Crystal & System & Functional & Remark & E_f^eff at 300 °C (relative to stoichiometric bulk) [eV] \\
\hline
Si adatom on Ni/Si-terminated δ-Ni2Si(101) & lowest-energy termination, no surface reconstruction & DFT-r2SCAN & not checked against measurements & 0.26 \\